We ran r2SCAN+rVV10 on Pt3Pb2Se2 [Pmmn] and found that its theoretical density is 12.34 g/cc, its ΔE vs. competing phases is -1 meV atom⁻¹, its cohesive energy per atom is 4.68 eV atom⁻¹ and its total DOS at the Fermi energy is 0.20 per eV per atom.
When iridium ditelluride [C2/m] is calculated with r2SCAN, the theoretical density is 10.21 g/cc, the ΔE vs. competing phases is -58 meV atom⁻¹, the cohesive energy per atom is 4.23 eV atom⁻¹ and the total DOS at the Fermi energy is 0.17 per eV per atom. When IrTe2 (P-3m1) is measured, the density is 10.3 g/cm³ (X-ray density).
We ran r2SCAN on Hg₃SnF₆ [Pbca] (spin polarisation off) and found that its theoretical density is 6.82 g/cc and its cohesive energy per atom is 2.89 eV atom⁻¹.
When hafnium phosphide [Fm3̄m] is calculated with r2SCAN, the theoretical density is 9.76 g/cc, the ΔE vs. competing phases is 76 meV atom⁻¹, the cohesive energy per atom is 6.23 eV atom⁻¹ and the total DOS at the Fermi energy is 0.40 per eV per atom. Experiment gives HfP (hexagonal, P63/mmc) a density of 9.78 g/cm³ (theoretical (X-ray) density).
When Lu₂Rh₃Cd [P4/mmm] is calculated with r2SCAN, the theoretical density is 12.07 g/cc, the cohesive energy per atom is 5.11 eV atom⁻¹ and the total DOS at the Fermi energy is 0.259 per eV per atom.
When Mo₃NiB₃ [Cmcm] is calculated with r2SCAN, the theoretical density is 8.78 g/cc, the ΔE vs. competing phases is -3 meV atom⁻¹, the cohesive energy per atom is 6.24 eV atom⁻¹ and the total DOS at the Fermi energy is 0.35 per eV per atom.
We ran r2SCAN on Sr2Ca2SnS5 [C2/m] and found that its theoretical density is 3.50 g/cc, its ΔE vs. competing phases is 46 meV atom⁻¹ and its cohesive energy per atom is 4.60 eV atom⁻¹.
When SrVO3F [Pnma] is calculated with r2SCAN, the theoretical density is 3.71 g/cc and the cohesive energy per atom is 5.79 eV atom⁻¹.
When Na2TiNiH6 [P4/mmm] is calculated with PBEsol, the theoretical density is 2.86 g/cc and the total DOS at the Fermi energy is 0.27 per eV per atom.
When Pb₃Zr₂N₂S₂ [P3̄m1] is calculated with PBEsol, the theoretical density is 7.52 g/cc and the total DOS at the Fermi energy is 0.47 per eV per atom.
We ran r2SCAN on K₃GeClF₆ [P4/mbm] and found that its theoretical density is 2.93 g/cc, its ΔE vs. competing phases is 23 meV atom⁻¹ and its cohesive energy per atom is 4.02 eV atom⁻¹.
We ran r2SCAN+D4 on gold monobromide [P4₂/ncm] and found that its theoretical density is 8.24 g/cc and its ΔE vs. competing phases is -4 meV atom⁻¹. In experiments on AuBr (phase not stated), the density is 7.9 g/cm³.
When SrPtAs [P6₃/mmc] is calculated with r2SCAN, the theoretical density is 8.36 g/cc, the ΔE vs. competing phases is 15 meV atom⁻¹, the cohesive energy per atom is 4.60 eV atom⁻¹ and the total DOS at the Fermi energy is 0.63 per eV per atom.
We ran r2SCAN+rVV10 on rubidium magnesium iodide [P6₃/mmc] and found that its theoretical density is 4.17 g/cc, its ΔE vs. competing phases is 26 meV atom⁻¹ and its cohesive energy per atom is 2.81 eV atom⁻¹.
When KYGe₄ [P3̄m1] is calculated with PBEsol, the theoretical density is 4.79 g/cc and the total DOS at the Fermi energy is 0.13 per eV per atom.
When AgBCl₄ [I4̄] is calculated with PBEsol, the theoretical density is 2.95 g/cc.